Crystal	Space group	Theory	Formation energy from the elements [eV/atom]
Pt<sub>3</sub>MgO<sub>6</sub>	Cmmm	DFT-r2SCAN	-1.13
RbNaSi4O9	R3	DFT-r2SCAN	-2.82